According to GGA-PBE, InRhTi$_6$ [Pm-3, No. 200] has a net moment of 0.0 μB/atom.